Simulation summary

Formula & Case & Theory & Remark & Boron-11 hyperfine tensor eigenvalue closest to zero [MHz] & Principal ¹¹B hyperfine coupling constant with the second-largest absolute value [MHz] & ¹¹B principal hyperfine component A$_{zz}$ (largest in magnitude) [MHz] & Core spin-polarisation contribution to the ¹¹B Fermi contact term [MHz] \\
\hline
h-boron nitride & pair made of C replacing N and Mg replacing B, at the measured lattice, charge +1, spin 1/2, about Cs symmetry, nucleus: B with 3 N at 1.44 Å, 1.44 Å from the atom with the most spin, mean of 2 alike & HSE06 & in a test radical the isotropic part was over 25% off the all-electron value & 0.99 & -11.3 & -13.6 & -0.10 \\